Calculated properties

With GGA-PBE, we obtain for the (11$\bar{2}$0) surface of WC-type NW (film thickness 10.0 Å) a density of states at the Fermi level of 0.358 states/eV per atom. Calculations on AsIn$_3$P$_2$ [P4mm, no. 99] with GGA-PBEsol yield a density of states at the Fermi level of 0.368 states/eV per atom. With WC, we obtain for AlCu$_4$ [R$\bar{3}$m, no. 166] (remark: doubtful) a density of states at the Fermi level of 0.300 states/eV per atom. With GGA-PBE, we obtain for the (110) surface of Co [Fm$\bar{3}$m, no. 225] (film thickness 15.0 Å) a density of states at the Fermi level of 1.157 states/eV per atom, a spin polarisation near the Fermi level of -74.71 % and a largest spin moment on one atom of 1.891 μB. With GGA-PBEsol, we obtain for Mn$_3$Pt [P6$_3$/mmc, no. 194] a density of states at the Fermi level of 0.485 states/eV per atom. With RPBE, we obtain for S$_2$Se$_2$SnTi [P2/m, no. 10] a density of states at the Fermi level of 0.258 states/eV per atom. Calculations on a two-dimensional crystal of NbS$_3$SeSn [Pm, no. 6] (2-layer) with rVV10 yield a density of states at the Fermi level of 0.477 states/eV per atom. With LDA, we obtain for CuO$_2$Sn [P4mm, no. 99] (remark: doubtful) a density of states at the Fermi level of 0.451 states/eV per atom and a mean Fermi velocity of 3.224 10⁵ m/s.